Simulation summary

GGA-PBEsol run on BN in F-43m, #216, +2% equibiaxial strain in (001) finished: harmonic average of the effective mass of holes over crystal directions = 0.514 m0, Hill shear modulus = 368.2 GPa, VRH Young's modulus = 814.5 GPa, ΔE vs. the undeformed cell = 12.44 meV/atom, half-trace of the in-plane stress tensor (compression negative) = 16.57 GPa; vs expt.: unstrained BN (cubic, F-43m): shear modulus = 409 GPa, Young's modulus = 850 GPa (ceramic, 298 K)
r²SCAN run on ZnO in F-43m, -2% biaxial strain in the (001) plane finished: harmonic average of the effective mass of holes over crystal directions = 0.496 m0, ΔE vs. the undeformed cell = 3.626 meV/atom, half-trace of the in-plane stress tensor (compression negative) = -2.084 GPa; vs expt.: unstrained ZnO (P63mc): hole mass = 0.59 m_e (overall value)